First-principles data

When NH2* + O* → NH* + OH* on Si-terminated tetragonal WSi2(112) is calculated with RPBE//rev-vdW-DF2 (remark: the surface itself rearranges), the reaction barrier referenced to the separately adsorbed reactants is 1.21 eV.
When H2* + I* → HI* + H* on the silicon-terminated (112) surface of tetragonal MoSi2 is calculated with r²SCAN+rVV10//rev-vdW-DF2 (remark: the same calculation in rev-vdW-DF2 missed its lab check), the reaction barrier referenced to the separately adsorbed reactants is 0.85 eV.
We ran optB88-vdW//rev-vdW-DF2 on the reaction CH3CH(CH2)NC* + O* → CH3C(CH2)NC* + OH* on the Ni(111) surface (remark: the same calculation in rev-vdW-DF2 missed its lab check) and found that its reaction barrier referenced to the separately adsorbed reactants is 1.00 eV.
When the reaction CH3C(O)NCH* + O* → CH3C(O)NC* + OH* on the Ru(0001) surface is calculated with optB88-vdW//rev-vdW-DF2 (remark: the same calculation in rev-vdW-DF2 missed its lab check), the reaction barrier referenced to the separately adsorbed reactants is 1.81 eV.
We ran RPBE//rev-vdW-DF2 on the reaction Si2H6* + F* → SiH3SiH2* + HF* on Mo(110) precovered with 10.7 F per nm² (simulation cell of 1.12 nm² in the surface plane) (remark: the layer rearranges into a higher form than its reference, and a lower one may exist; an adsorbed state may be short-lived; it may split as it lands; the layer has a lower arrangement that the search missed; a lower minimum lies just before the saddle) and found that its reaction barrier referenced to the separately adsorbed reactants is 1.06 eV.
We ran rev-vdW-DF2 on the NbCl5* + Si* -> NbCl4* + SiCl* step on the Si-terminated NbSi2(10-12) slab (remark: this method missed its lab check; the saddle has no imaginary mode on a rigid slab) and found that its reaction barrier referenced to the separately adsorbed reactants is 1.08 eV.
When the reaction H2* + Cl* → HCl* + H* on Si-terminated C54-TiSi2(111) is calculated with optB88-vdW//rev-vdW-DF2 (remark: the same calculation in rev-vdW-DF2 missed its lab check; DFT didn't follow the whole path), the reaction barrier referenced to the separately adsorbed reactants is 0.99 eV.
We ran rev-vdW-DF2 on the reaction CH3C(N)NC(CH2)CH2O* + O* → CH3C(N)NC(CH2)CHO* + OH* on the Cu(111) surface (remark: this method missed its lab check) and found that its reaction barrier referenced to the separately adsorbed reactants is 1.12 eV.
We ran RPBE//rev-vdW-DF2 on the reaction Ir(MeCp)* + H* → Ir* + MeCpH* on Ir(111) (MeCpH: 1-methylcyclopentadiene) (remark: the saddle is only one stage's, and another may be higher; a much lower path may exist; DFT didn't follow the whole path) and found that its reaction barrier referenced to the separately adsorbed reactants is 2.47 eV.
When the reaction Ni(dmap)2* + H* → Ni(dmap)* + Hdmap* on Ni/Si-terminated NiSi(111) (Hdmap: 1-dimethylamino-2-propanol, dmap: 1-dimethylamino-2-propoxide) is calculated with optB88-vdW//rev-vdW-DF2 (remark: the same calculation in rev-vdW-DF2 missed its lab check; the saddle is only one stage's, and another may be higher; DFT didn't follow the whole path), the reaction barrier referenced to the separately adsorbed reactants is 1.14 eV.
When the reaction Si3H8* + Cl* → SiH3SiH2SiH2* + HCl* on Ni-terminated δ-Ni2Si(100) (axes b < a < c) is calculated with rev-vdW-DF2 (remark: this method missed its lab check; an adsorbate has partly split; only an estimate, as no saddle converged), the reaction barrier referenced to the separately adsorbed reactants is 1.30 eV.
We ran RPBE//rev-vdW-DF2 on the reaction H2* + F* → HF* + H* on Si-terminated MnP-type RhSi(011) (axes b < a < c) (remark: a lower path, on which other bonds change too, may exist) and found that its reaction barrier referenced to the separately adsorbed reactants is 1.65 eV.
When the reaction Mo(N(CH3)2)3(NH)* + H* → Mo(N(CH3)2)2(NH)* + HN(CH3)2* on Mo/N-terminated β-Mo2N(001) is calculated with RPBE//rev-vdW-DF2 (remark: the saddle is only one stage's, and another may be higher; DFT didn't follow the whole path), the reaction barrier referenced to the separately adsorbed reactants is 1.35 eV.
We ran r²SCAN+rVV10//rev-vdW-DF2 on the conversion of surface-bound Me-amd and HCOOH into surface-bound HMe-amd and HCOO on rhodium (111) (HMe-amd: N,N'-dimethylacetamidine, Me-amd: N,N'-dimethylacetamidinate) (remark: the same calculation in rev-vdW-DF2 missed its lab check; the slab's lower magnetic state isn't used) and found that its reaction barrier referenced to the separately adsorbed reactants is 0.24 eV.
When the reaction of adsorbed Al(CH3CH(CH2)CH3) with adsorbed H to form adsorbed Al and adsorbed CH3CH(CH3)CH3 on the Al/Co-terminated CoAl(110) surface is calculated with r²SCAN+rVV10//rev-vdW-DF2 (remark: the same calculation in rev-vdW-DF2 missed its lab check; the slab's lower magnetic state isn't used), the reaction barrier referenced to the separately adsorbed reactants is 1.97 eV.
We ran r²SCAN+rVV10//rev-vdW-DF2 on the TiI4* + Al* -> TiI3* + AlI* step on the Al-terminated Al3Ti(110) slab (remark: the same calculation in rev-vdW-DF2 missed its lab check; may include the slab's own magnetism) and found that its reaction barrier referenced to the separately adsorbed reactants is 0.36 eV.
When the reaction SiI* + H* → HI* + Si* on Ru/Si-terminated CsCl-type RuSi(110) is calculated with optB88-vdW//rev-vdW-DF2 (remark: the same calculation in rev-vdW-DF2 missed its lab check), the reaction barrier referenced to the separately adsorbed reactants is 1.45 eV.
We ran optB88-vdW//rev-vdW-DF2 on the reaction Ir(Cp)* + H* → Ir* + CpH* on Si-terminated IrSi(011) (axes b < a < c) (remark: the same calculation in rev-vdW-DF2 missed its lab check; only an estimate, as no saddle converged) and found that its reaction barrier referenced to the separately adsorbed reactants is 2.20 eV.
We ran rev-vdW-DF2 on the reaction TiF4* + Al* → TiF3* + AlF* on Al-terminated γ-TiAl(110) (remark: this method missed its lab check; the saddle is only one stage's, and another may be higher; DFT didn't follow the whole path) and found that its reaction barrier referenced to the separately adsorbed reactants is 0.40 eV.
We ran optB88-vdW//rev-vdW-DF2 on the NH2* + O* -> NH* + OH* step on the Al-terminated θ-CuAl2(001) slab (remark: the same calculation in rev-vdW-DF2 missed its lab check; the saddle has no imaginary mode on a rigid slab) and found that its reaction barrier referenced to the separately adsorbed reactants is 1.27 eV.
We ran rev-vdW-DF2 on the reaction HCl* + O* → OH* + Cl* on Al/Sc-terminated Al3Sc(111) (remark: this method missed its lab check) and found that its reaction barrier referenced to the separately adsorbed reactants is 0.13 eV.
We ran optB88-vdW//rev-vdW-DF2 on *Al(CH3)3Br + *TaBr4 → *Al(CH3)2Br + *Ta(CH3)Br4 on Al-terminated Al3Ta(110) (remark: the same calculation in rev-vdW-DF2 missed its lab check; only an estimate, as no saddle converged; further bonds break past the saddle) and found that its reaction barrier referenced to the separately adsorbed reactants is 1.72 eV.
We ran RPBE//rev-vdW-DF2 on Al(CH3)_ads + H_ads → Al_ads + CH4_ads on the (0001) surface of cobalt and found that its reaction barrier referenced to the separately adsorbed reactants is 2.06 eV.